Computed values

[PBEsol on HSE06 geometries] ZrHfO4 in Pc, No. 7, La-Si pair (La_Hf–Si_Hf), polar orthorhombic phase, Hf and Zr in alternate (001) planes, charge 0, spin 1/2, about C1 symmetry, nucleus: O with 1 O at 2.09 Å, 1 Hf at 2.14 Å and 2 Zr at 2.17 to 2.26 Å, with the most spin (remark: a lower, rearranged state exists): isotropic hyperfine interaction with the oxygen-17 nucleus = -48.8 MHz, axial component of the ¹⁷O hyperfine tensor, (A∥ − A_iso)/2 = -80.4 MHz, CQ(¹⁷O) = -7.92 MHz, net spin within the atom's Voronoi cell = 0.517 electrons
[r2SCAN on HSE06 geometries] baddeleyite-type HfO2, Sn-Sr pair (Sn_Hf–Sr_Hf), charge -1, spin 1/2, about C1 symmetry, nucleus: O with 3 Hf at 2.05 to 2.12 Å, 2.71 Å from the atom with the most spin (remark: this charge is never the stable one; in a test radical the isotropic part was over 25% off the all-electron value): isotropic hyperfine interaction with the oxygen-17 nucleus = -6.18 MHz, axial component of the ¹⁷O hyperfine tensor, (A∥ − A_iso)/2 = -4.65 MHz